Simulation summary

Calculations on IInS4Ti2 (#123) with PBEsol yield a formation enthalpy of -0.78 eV per atom.
With PET-OMAD-S (machine-learned potential), we obtain for Ti2PdZn (P4/mmm) (remark: doubtful: it relaxed to a cell whose proportions differ from the given one's by over 8%) a cell volume per atom of 15.1 Å³ per atom.
With PBEsol, we obtain for Cs2PbSe3 (#63) (at the lattice parameters of Cs2PbS3) a mean NN distance of 2.885 Å and a first-shell ⟨d⟩ at the Se site of 2.702 Å.
Calculations on a nanosheet of S4Se2Sn3 with PBEsol yield a formation enthalpy of -0.39 eV per atom.
With PBE, we obtain for AlGa2P2Sb (#156) a bulk modulus of 64 GPa.
Calculations on S3SiZn (#161) with PBE yield a cell volume per atom of 17.3 Å³ per atom.
Calculations on K5Sr2Sb3 (I4/mmm) with MACE-MPA-0 (machine-learned potential) (remark: without LO-TO splitting) yield a highest optical phonon frequency at Γ of 130 cm-1.
As measured, GaP (zincblende, F-43m) has a bulk modulus of 87.4 GPa (EXAFS). Calculations on GaP (#194) with rVV10 yield a bulk modulus of 40 GPa.